α-quartz SiO2 (P3221) by LDA -> relative energy vs. the P1 polymorph -55.72 meV atom⁻¹
GeSi7 (Cm), initial space group Cm by GGA-PBEsol -> relative energy vs. the P1 polymorph -0.14 meV atom⁻¹